DFT results

Formula  Symmetry  Functional  Result
orthorhombic Cs3Sn2Br4Cl3  Immm, #71  r2SCAN+rVV10  principal component of the electric field gradient at the tin site 1.75 ×10²¹ V/m²; Sn-site field-gradient asymmetry parameter 0.75
Rb4Nb2Si8O23  P-1  HSE06  calculated band gap E_g 5.72 eV
rhombohedral Mg4CuAu3  R-3m, #166  r2SCAN  absorption cross section per unit volume of a small sphere in water from 400 to 700 nm 8.8 μm²/μm³; absorption cross section per unit volume of a small sphere in water from 700 to 1350 nm 2.3 μm²/μm³
tetragonal rubidium tetrachlorochromate(II)  I4/mmm, #139  r2SCAN+U+rVV10  net spin moment 0.57 μB/atom
orthorhombic Gd3LuV4O16  C222, #21  r2SCAN  μ_0M_s 0.25 T
orthorhombic Ca2CdP2  Cmc2_1, #36  r2SCAN  electron mass parallel to the a-axis 0.20 m_e; effective mass of electrons along the crystallographic b axis 1.4 m_e; electron effective mass along c 1.4 m_e
monoclinic Rb4YI7  C2/m, #12  r2SCAN+rVV10  volume per atom 51.1 Å³/atom
rhombohedral Tl2GeTeO6  R3, #146  r2SCAN+rVV10 shifted to the HSE06 gap  RI at 589 nm (polarization ⊥ c) 2.17; refractive index along the c axis at 589 nm 2.15
orthorhombic Lu3Ir  Pnma, #62  r2SCAN  intraband plasma frequency 2.23 eV; √⟨v_F²⟩ 2.63 ×10⁵ m/s; ρ·λ 28.5 ×10⁻¹⁶ Ω m²; ħω_p,min 2.08 eV; highest plasma frequency ω_p in any direction 2.34 eV; best-axis ρλ 27.1 ×10⁻¹⁶ Ω m²
Tl2(OH)Cl  P21/m  r2SCAN+rVV10 shifted to the HSE06 gap  refractive index n for 589 nm light polarised nearly normal to the b–c plane 2.34; refractive index (589 nm, 9° from c) 2.46; refractive index along the b axis at 589 nm 2.49
orthorhombic Sc4InSbO  Cmcm, #63  r2SCAN  volume per atom 20.2 Å³/atom
monoclinic Sn3S4  C2/m, #12  r2SCAN+rVV10  m_h* along c 0.15 m_e; effective mass of holes in the b direction 0.72 m_e; hole effective mass perpendicular to the bc plane 1.5 m_e